DFT results

DFT (r2SCAN) run on SrCrNiP2 (I-4m2), neutral vacant Cr site (Va_Cr), 25-atom cell, from the pure elements (remark: doubtful) finished: formation enthalpy = -0.42 eV
DFT-PBEsol run on MgFeSn2O6 (R3), neutral antisite Sn on the Fe sublattice (Sn_Fe), 40-atom cell, from the pure elements finished: formation enthalpy = 0.52 eV
r2SCAN+D3(BJ) run on Y3Sc5N8 (P2/m), neutral antisite Sc on the Y sublattice (Sc_Y) (site 3 of 3), 32-atom cell, from the pure elements finished: formation enthalpy = -0.53 eV
DFT (r2SCAN) run on HfZr2TaSe8 (C2/m), neutral Zr self-interstitial (Zr_i), 24-atom cell, from the pure elements (remark: doubtful: it includes the strain energy of another functional's geometry) finished: formation enthalpy = -1.70 eV
hybrid DFT (HSE06) run on Ag3Sn (P63/mmc), neutral Sn-on-Ag antisite, 24-atom cell, Sn-rich (remark: doubtful: it includes the strain energy of another functional's geometry) finished: formation enthalpy = 0.75 eV
MACE-MPA-0 (machine-learned potential) run on ordered AlP0.6Sb0.4 (Imm2), neutral vacant P site (Va_P) (site 1 of 2), 50-atom cell, from the pure elements (remark: doubtful) finished: formation enthalpy = 3.00 eV
DFT (LDA) run on HfZr2S4Se2 (P-3m1), neutral S-on-Se antisite, 36-atom cell, from the pure elements (remark: doubtful: it includes the strain energy of another functional's geometry) finished: formation enthalpy = -0.45 eV
rVV10 run on Cd2Sn3ZnO6 (Cm), neutral vacant O site (Va_O) (next to 1 Cd, 2 Sn and 1 Zn), 24-atom cell, from the pure elements (remark: doubtful: it relaxed to a cell whose proportions differ from the given one's by over 8%) finished: formation enthalpy = 3.08 eV
DFT (LDA) run on ScBi3O6 (P21/c), neutral vacant O site (Va_O) (site 1 of 3), 40-atom cell, from the pure elements (remark: doubtful: it includes the strain energy of another functional's geometry) finished: formation enthalpy = 3.67 eV
DFT (LDA) run on Sn7Ge4Si (P3m1), neutral Ge vacancy (site 2 of 4), 36-atom cell, from the pure elements finished: formation enthalpy = 1.89 eV
r2SCAN+SOC run on LaRuGe (P4/nmm), neutral vacant Ru site (Va_Ru), 24-atom cell, from the pure elements finished: formation enthalpy = 1.40 eV
optB88-vdW run on Ta2RuNiSi2 (R3m), neutral vacant Ta site (Va_Ta) (next to 1 Ni and 3 Ru), 24-atom cell, from the pure elements (remark: doubtful: it includes the strain energy of another functional's geometry) finished: formation enthalpy = 2.53 eV
MS-PBEl run on IrNiCu2Al4 (Cmm2), neutral antisite Ir on the Cu sublattice (Ir_Cu), 32-atom cell, from the pure elements (remark: doubtful: it includes the strain energy of another functional's geometry) finished: formation enthalpy = -1.26 eV
vdW-DF-C09 run on SrZn2F6 (C2/m), neutral Cu at an interstitial site (Cu_i), 36-atom cell, from the pure elements finished: formation enthalpy = 3.17 eV
r2SCAN-L run on Rh4PdAl5 (P4/mmm), neutral antisite Pd on the Rh sublattice (Pd_Rh) (site 2 of 2), 40-atom cell, from the pure elements (remark: doubtful: it includes the strain energy of another functional's geometry) finished: formation enthalpy = 0.71 eV
r2SCAN-L run on PtNiCuAl3 (P3m1), neutral vacant Al site (Va_Al) (next to 6 Al, 3 Cu, 2 Ni and 3 Pt), 36-atom cell, from the pure elements (remark: doubtful: it includes the strain energy of another functional's geometry) finished: formation enthalpy = 0.76 eV
PET-OMat-S (machine-learned potential) run on Nb2W2S7Te (P1), neutral S vacancy (site 1 of 7), 24-atom cell, from the pure elements (remark: doubtful: it includes the strain energy of another functional's geometry) finished: formation enthalpy = 3.03 eV
DFT (r2SCAN) run on Mg5Ga4Al4 (P-1), neutral Ga vacancy, 26-atom cell, from the pure elements finished: formation enthalpy = 1.01 eV
DFT (r2SCAN) run on Ba2GaBi5 (I4mm), neutral N at an interstitial site (N_i), 32-atom cell, from the pure elements (remark: doubtful: it includes the strain energy of another functional's geometry) finished: formation enthalpy = 1.12 eV
hybrid DFT (HSE06) run on CsVS2O8 (P-3), neutral O vacancy (2-fold site), 36-atom cell, from the pure elements (remark: doubtful: it includes the strain energy of another functional's geometry) finished: formation enthalpy = 3.10 eV
r2SCAN-L run on LaAgSeTe (R-3m), neutral vacant Ag site (Va_Ag), 32-atom cell, from the pure elements (remark: doubtful: it includes the strain energy of another functional's geometry) finished: formation enthalpy = 0.71 eV
DFT (r2SCAN) run on Ag4Al7 (P1), neutral N at an interstitial site (N_i), 33-atom cell, Al-rich finished: formation enthalpy = -0.70 eV
rev-vdW-DF2 run on PtSnTa2Se8 (P3m1), neutral vacant Ta site (Va_Ta) (site 1 of 2), 36-atom cell, from the pure elements finished: formation enthalpy = 2.98 eV
PET-MAD-S 1.6 (machine-learned potential) run on Ba5Al6 (P-6m2), neutral Ba interstitial, 33-atom cell, Al-rich finished: formation enthalpy = 2.49 eV
WC run on La5Ga2Sn (I4/mcm), neutral La-on-Ga antisite, 32-atom cell, from the pure elements (remark: doubtful: it includes the strain energy of another functional's geometry) finished: formation enthalpy = 1.37 eV
PET-MAD-S 1.6 (machine-learned potential) run on Mg2Pb2Se3Te (P1), neutral Se interstitial, 32-atom cell, from the pure elements finished: formation enthalpy = 0.20 eV
DFT (r2SCAN) run on NiBi2O6 (Pnnm), neutral Bi self-interstitial (Bi_i), 36-atom cell, from the pure elements finished: formation enthalpy = -2.12 eV
SevenNet-l3i5 (machine-learned potential) run on La2Ir4Sn3Ge (P-4m2), neutral Ir vacancy (site 3 of 3), 30-atom cell, from the pure elements finished: formation enthalpy = 0.34 eV
DFT (r2SCAN) run on V5Ga3 (Fmmm), neutral vacant vanadium site (Va_V) (11-fold site), 32-atom cell, V-rich finished: formation enthalpy = 1.64 eV
DFT (r2SCAN) run on TaSn2Pt2Se10 (P-3m1), neutral antisite Ta on the Pt sublattice (Ta_Pt), 45-atom cell, from the pure elements (remark: doubtful: it includes the strain energy of another functional's geometry) finished: formation enthalpy = -0.36 eV
rev-vdW-DF2 run on Sr2Pd4Ga3Al (P-4m2), neutral vacant Sr site (Va_Sr), 40-atom cell, from the pure elements (remark: doubtful: it includes the strain energy of another functional's geometry) finished: formation enthalpy = 3.07 eV
DFT (r2SCAN) run on HfNb11 (C2/m), neutral vacant Nb site (Va_Nb) (site 3 of 5), 36-atom cell, Nb-rich finished: formation enthalpy = 2.68 eV